| compound | space group | case | functional | remark | result |
|---|---|---|---|---|---|
| monoclinic HfMo2O8Ti | #10 | uniaxially strained by +1.5% along [001] | DFT-r2SCAN | - | average DOS within approximately ±0.4 eV of the Fermi level 0.307 states/eV per atom; near-EF spin polarization 99.36 %; highest spin moment of any atom 1.053 μ_B; elastic strain energy 1.137 meV atom⁻¹; σ (uniaxial, tension positive) 2.147 GPa |
| trigonal AlAs2B3N6 | #156 | pressure: 2 GPa | PBE+D3(BJ) | - | average DOS within approximately ±0.4 eV of the Fermi level 0.176 states/eV per atom |
| orthorhombic Mn2NiPd | #47 | fixed Mn2PtPd cell | DFT-PBEsol | - | average DOS within approximately ±0.4 eV of the Fermi level 0.602 states/eV per atom; highest spin moment of any atom 4.149 μ_B |
| orthorhombic NbO8Ta2Ti | #65 | - | optB88-vdW | - | average DOS within approximately ±0.4 eV of the Fermi level 0.550 states/eV per atom |
| ScB2P3 | Cmcm | - | PW91 | doubtful | average DOS within approximately ±0.4 eV of the Fermi level 0.424 states/eV per atom |
| hexagonal Mn5Si3 | #193 | uniaxially strained by -1% along [11-20] | DFT-PBEsol | - | average DOS within approximately ±0.4 eV of the Fermi level 1.172 states/eV per atom; elastic strain energy 1.522 meV atom⁻¹; σ (uniaxial, tension positive) -4.011 GPa |
| PtBi2 | P31m | - | WC | - | average DOS within approximately ±0.4 eV of the Fermi level 0.413 states/eV per atom |
| trigonal MoS2Se2Ti | #156 | fixed WMoS2Se2 cell | PBE+D3(BJ) | - | average DOS within approximately ±0.4 eV of the Fermi level 0.311 states/eV per atom |